Computed values

trigonal SbGa$_5$N$_5$As (P3m1) by r2SCAN+rVV10 -> density of states N(E) averaged over approximately E$_F$ ± 0.4 eV 0.072 states/eV per atom
orthorhombic TiMo (Pmmn) by r²SCAN -> K$_0$ 175 GPa
trigonal NiSb$_4$Te$_7$ (P-3m1) by r2SCAN+rVV10 -> density of states N(E) averaged over approximately E$_F$ ± 0.4 eV 0.442 states/eV per atom
B2 CuZn, biaxial ε$_∥$ = +0.75%, (111) plane by GGA-PBEsol -> a 2.923 angstrom, ρ$_{calc}$ 8.572 g/cm³, mean nearest-neighbour distance 2.511 angstrom, shortest bond length from Cu to its first coordination sphere 2.511 angstrom, maximum first-shell Cu–neighbour separation r$_{max}$ 2.538 angstrom, ε$_{zz}$ (z normal to the (111) plane) -0.488 %; vs experiment: unstrained CuZn (CsCl type, Pm-3m): a = 2.945 Å; unstrained CuZn (zhanghengite, Pm-3m): density = 8.32 g/cm³ (calculated from X-ray cell)
Tl2WBr6 (Fm-3m) by LDA (remark: doubtful: it includes the strain energy of another functional's geometry) -> formation energy from the elements -0.82 eV per atom
trigonal CdZn$_2$BiSb (P-3m1), -1.5% (0001) biaxial strain, out-of-plane dimension fixed by N12 -> density of states N(E) averaged over approximately E$_F$ ± 0.2 eV 0.341 states/eV per atom, strain-induced change in total energy 4.653 meV atom⁻¹, mean biaxial stress (tension positive) -1.791 GPa
rhombohedral MgSc$_2$SiO$_6$ (R-3) by MN12-SX (remark: doubtful) -> harmonic mean of the directional hole effective masses 1.104 mₑ
tetragonal Sr$_2$Al$_2$O$_5$ (P4/mmm) by HSE (remark: doubtful: it includes the strain energy of another functional's geometry) -> formation energy from the elements -3.02 eV per atom
orthorhombic Cr$_6$FeNi$_5$ (Immm) by PET-OMat-S (machine-learned potential) -> cell volume per atom 11.9 Å³ per atom
rhombohedral NaAg$_2$GaCl$_6$ (R3) by GGA-PBEsol -> electron effective mass 0.37 mₑ
monoclinic C$_{24}$H$_{28}$N$_2$O$_4$ (C2/c), pressure: 2 GPa by r2SCAN+D3(BJ) -> computed min. direct gap 1.625 eV
monoclinic V$_2$MnSn$_5$Si (C2), biaxial ε$_∥$ = +1.2%, (001) plane by r²SCAN -> density of states N(E) averaged over approximately E$_F$ ± 0.2 eV 0.585 states/eV per atom, spin polarisation in the vicinity of the Fermi level 4.91 %, highest spin moment of any atom 3.634 μ_B, strain-induced change in total energy 0.180 meV atom⁻¹, mean biaxial stress (tension positive) 0.493 GPa
orthorhombic SrMg$_2$Pd (Cmcm) by r²SCAN -> ρ$_{calc}$ 3.973 g/cm³, mean nearest-neighbour distance 2.870 angstrom
C2H12Ga2N2 (P21/c), at 1.5 GPa by rVV10 (remark: doubtful) -> electron effective mass 1.59 mₑ
tetragonal CaAc$_2$O$_4$ (I4/mmm) by GGA-PBEsol -> formation energy from the elements -3.08 eV per atom
hexagonal Cr$_3$GaC$_2$ (P6$_3$/mmc) by GGA-PBEsol -> polycrystalline shear wave velocity 4.048 km s⁻¹, elastic Debye temperature θ$_D$ 621.5 K